DFT results

We ran PBEsol on Au3Pd2(100) surface in C2/m (8.1 Å thick layer) and found that its surface energy is 1.56 J m-2. When an Al-for-Si substitution (Al(Si)) in ordered Si0.375Ge0.625 in P-43m (sublattice concentration 1/12) is calculated with PBEsol, the calculated energy gap between occupied and unoccupied states is 0.000 eV.